Simulation summary

SCAN gives hexagonal MgHf2B6 [P6/mmm] a density of electronic states g(E) within roughly 0.2 eV on either side of the Fermi level of 0.154 states/eV per atom.

AM05 gives PbZnTe2 [R-3m] (at 1.5 GPa) a density of electronic states g(E) within roughly 0.2 eV on either side of the Fermi level of 0.207 states/eV per atom and a mean Fermi speed of 5.730 10⁵ m/s.

hybrid DFT (HSE06) gives orthorhombic Fe2Co [Cmcm] a density of electronic states g(E) within roughly 0.2 eV on either side of the Fermi level of 0.274 states/eV per atom, a spin polarization near the Fermi level of -31.62 % and a largest local magnetic moment (spin contribution) of 2.996 Bohr magnetons.

SCAN gives B2 TaRu [Pm-3m] a density of electronic states g(E) within roughly 0.2 eV on either side of the Fermi level of 1.480 states/eV per atom and a mean Fermi speed of 3.417 10⁵ m/s.

v2-sregTM predicts that orthorhombic In5N2Sb3 [Imm2] (P = 2 GPa) has a density of electronic states g(E) within roughly 0.2 eV on either side of the Fermi level of 0.261 states/eV per atom.

rev-vdW-DF2 gives monoclinic HfZr2S3Te3 [Cm] (P = 3 GPa) a density of electronic states g(E) within roughly 0.2 eV on either side of the Fermi level of 0.204 states/eV per atom.

DFT (r2SCAN) predicts that orthorhombic Mg6Pd2AlGa [Pmm2] has a density of electronic states g(E) within roughly 0.2 eV on either side of the Fermi level of 0.344 states/eV per atom.

BEEF-vdW gives Zr2TaNbGe2 [Immm] (+2.4% biaxial strain in the (001) plane) (remark: doubtful: the average over energy may be far from the value at the Fermi level itself, and can even change the other way) a density of electronic states g(E) within roughly 0.2 eV on either side of the Fermi level of 0.525 states/eV per atom.